Calculated properties

Q: What does LDA give for Fe substituting for Ir in Cs2IrClBr5 (I4mm) (1 in 4)?
A: The density of states within about 0.4 eV of the Fermi energy is 0.812 states/eV per atom, the electron spin polarization in an energy window around E_F is -15.74 %, the total magnetic moment per cell is 7.258 μ_B and the highest spin moment of any atom is 3.363 μ_B.

Q: What does r2SCAN+rVV10 give for Sn incorporated on the Cu sublattice in cubic Pt7Cu (#225) (with 25% tin) (remark: doubtful)?
A: The density of states within about 0.4 eV of the Fermi energy is 1.044 states/eV per atom.

Task: estimate the r²SCAN result for Ti substituting for Ta in TaIr5Al4 (P4/mmm) (1 in 4) (remark: doubtful).
Answer: density of states within about 0.4 eV of the Fermi energy 0.211 states/eV per atom

Task: estimate the TM result for tetragonal Cu5Zn4In (#123).
Answer: density of states within about 0.4 eV of the Fermi energy 0.223 states/eV per atom

Q: What does HSE06 give for La substituting for Eu in EuIrAl4Si2 (P4/mmm) (1 in 4)?
A: The density of states within about 0.4 eV of the Fermi energy is 0.212 states/eV per atom, the electron spin polarization in an energy window around E_F is 3.68 %, the total magnetic moment per cell is 20.84 μ_B and the highest spin moment of any atom is 6.931 μ_B.

Task: estimate the HSE06 result for a neutral W vacancy (14-fold site) in Nb5W4Al (P4/mmm) (40-atom cell).
Answer: density of states within about 0.4 eV of the Fermi energy 0.537 states/eV per atom

Task: estimate the HSE06 result for Mg incorporated on the Ca sublattice in tetragonal Ca2LaIn9 (#123) (on 1 of 4 sublattice sites).
Answer: density of states within about 0.4 eV of the Fermi energy 0.419 states/eV per atom

Q: What does r²SCAN give for In incorporated on the Pd sublattice in tetragonal TiPt9Pd2 (#123) (on 1 of 4 sublattice sites)?
A: The density of states within about 0.4 eV of the Fermi energy is 0.953 states/eV per atom.

Task: estimate the r2SCAN+D3(BJ)-ATM result for neutral interstitial H in tetragonal Cu5AlP (#123) (periodic cell with 28 atoms).
Answer: density of states within about 0.4 eV of the Fermi energy 0.262 states/eV per atom

Q: What does HSEsol give for a neutral S vacancy (site 4 of 4) in Pt4S4Se3Te (P3m1) (36-atom cell)?
A: The density of states within about 0.4 eV of the Fermi energy is 0.130 states/eV per atom.

Task: estimate the r2SCAN+SOC result for a neutral native La interstitial in hexagonal LaNi3Cu2 (#191) (periodic cell with 36 atoms).
Answer: density of states within about 0.4 eV of the Fermi energy 0.551 states/eV per atom

Q: What does PBEsol give for Sn substituting for Al in Mg3ZnAl3 (P63/m) (1 in 12)?
A: The density of states within about 0.4 eV of the Fermi energy is 0.397 states/eV per atom.

Q: What does PBEsol give for Sc incorporated on the Y sublattice in cubic YZrZn2 (#225) (on 1 of 8 sublattice sites)?
A: The density of states within about 0.4 eV of the Fermi energy is 0.891 states/eV per atom.

Q: What does v2-sregTM give for Li incorporated on the Ga sublattice (5-fold site) in orthorhombic Sr2MgGa3Al4 (#21) (on 1 of 9 sublattice sites)?
A: The density of states within about 0.4 eV of the Fermi energy is 0.291 states/eV per atom.

Task: estimate the HSE06+D3(BJ) result for a neutral Ta interstitial in TaSnPt2Se8 (Pm) (24-atom cell).
Answer: density of states within about 0.4 eV of the Fermi energy 0.210 states/eV per atom

Task: estimate the HSE06 result for Mo incorporated on the Pd sublattice in CsCl-type PdIn (on 1 of 16 sublattice sites).
Answer: density of states within about 0.4 eV of the Fermi energy 0.261 states/eV per atom

Task: estimate the BEEF-vdW result for neutral interstitial O in trigonal Zr2Ta3WC6 (#164) (periodic cell with 36 atoms).
Answer: density of states within about 0.4 eV of the Fermi energy 0.311 states/eV per atom

Q: What does OFR2 give for a neutral Se vacancy (site 2 of 4) in HfSnPt2Se8 (C2/m) (24-atom cell)?
A: The density of states within about 0.4 eV of the Fermi energy is 0.238 states/eV per atom.

Q: What does HSE06 give for tetragonal Zr2InGa2 (#127)?
A: The density of states within about 0.4 eV of the Fermi energy is 0.357 states/eV per atom, the VRH shear modulus G is 75.77 GPa, the E_VRH is 186.3 GPa, the C11 is 189.9 GPa, the C12 is 82.63 GPa and the C13 is 76.56 GPa.

Task: estimate the optB86b-vdW result for rhombohedral Co6Pd (#166).
Answer: density of states within about 0.4 eV of the Fermi energy 1.116 states/eV per atom, electron spin polarization in an energy window around E_F -61.50 % and highest spin moment of any atom 1.693 μ_B

Task: estimate the LDA result for a neutral Pd vacancy (12-fold site) in NpPd5Al2 (Fmmm) (32-atom cell).
Answer: density of states within about 0.4 eV of the Fermi energy 1.262 states/eV per atom, total magnetic moment per cell 0.024 μ_B and highest spin moment of any atom 3.285 μ_B

Task: estimate the LDA result for monoclinic Ta2MoO6 (#12).
Answer: density of states within about 0.4 eV of the Fermi energy 0.465 states/eV per atom, electron spin polarization in an energy window around E_F -22.58 % and highest spin moment of any atom 2.068 μ_B

Task: estimate the HSE06 result for orthorhombic Ca6Zn5Sn (#71).
Answer: density of states within about 0.4 eV of the Fermi energy 0.458 states/eV per atom

Q: What does HSE06 give for a neutral Ni antisite on the Zn site in tetragonal Fe2NiZnN (#123) (periodic cell with 30 atoms)?
A: The density of states within about 0.4 eV of the Fermi energy is 0.203 states/eV per atom, the electron spin polarization in an energy window around E_F is -34.11 %, the total magnetic moment per cell is 32.89 μ_B and the highest spin moment of any atom is 2.813 μ_B.

Q: What does r2SCAN+SOC give for Gd incorporated on the Th sublattice in tetragonal ThRh4B4 (#137) (on 1 of 4 sublattice sites)?
A: The density of states within about 0.4 eV of the Fermi energy is 0.396 states/eV per atom, the total magnetic moment per cell is 7.043 μ_B, the highest spin moment of any atom is 6.788 μ_B and the maximum magnitude of the site-projected orbital moment is 0.003 μ_B.

Task: estimate the HSE06 result for a neutral Ca-on-Ag antisite in CaAgZn4 (F-43m) (24-atom cell).
Answer: density of states within about 0.4 eV of the Fermi energy 0.301 states/eV per atom

Q: What does r²SCAN give for a neutral Si antisite on the Sn site in hexagonal Nb4C2SiSn (#187) (periodic cell with 32 atoms)?
A: The density of states within about 0.4 eV of the Fermi energy is 0.447 states/eV per atom.

Task: estimate the PBEsol result for Sn incorporated on the Mg sublattice in Heusler MgNi2In (on 1 of 8 sublattice sites).
Answer: density of states within about 0.4 eV of the Fermi energy 0.574 states/eV per atom

Task: estimate the HSE06 result for Bi incorporated on the Sb sublattice (next to 4 Ca and 8 Sb) in orthorhombic CaSb2 (#70) (on 1 of 16 sublattice sites) (remark: doubtful: the cells may differ in a second way, such as a distortion that only some of them made, so their differences needn't come from the stated change).
Answer: density of states within about 0.4 eV of the Fermi energy 0.243 states/eV per atom

Task: estimate the AM05 result for cubic CoPt3 (#221).
Answer: density of states within about 0.4 eV of the Fermi energy 1.394 states/eV per atom, electron spin polarization in an energy window around E_F -46.47 % and highest spin moment of any atom 1.946 μ_B
In experiments on it, the ordered moment is 1.64 μB (Cu3Au type, for Co, atomically ordered).

Q: What does HISS give for Pb incorporated on the In sublattice in InTe-II (on 1 of 16 sublattice sites)?
A: The density of states within about 0.4 eV of the Fermi energy is 0.376 states/eV per atom.

Q: What does LDA give for VSn2PtSe8 (P2/m)?
A: The density of states within about 0.4 eV of the Fermi energy is 0.457 states/eV per atom, the electron spin polarization in an energy window around E_F is 47.43 % and the highest spin moment of any atom is 1.397 μ_B.